Computed values

Formula; Symmetry; System; Method; Remark; Substitution energy [eV]
titanium trisulphide; P2₁/m, #11; substitutional Li on the Ti site, 1 of 8 replaced; SOGGA; doubtful: it includes the strain energy of another functional's geometry; 4.08
Zr₄C₂TeSe; P6̄m2, #187; substitutional Sn on the Zr site (site 1 of 2), 1 of 16 replaced; PET-OMAD-S (machine-learned potential); -; 4.84
Pb₃SnS₂Se₂; Pmm2, #25; substitutional P on the Se site (next to 6 Pb), 1 of 8 replaced; MACE-MPA-0 (machine-learned potential); -; 1.71
Ga₂AlBP₄; P3m1, #156; substitutional Se on the P site (next to 1 Al and 3 Ga), 1 of 16 replaced; mBEEF; doubtful: it includes the strain energy of another functional's geometry; 1.00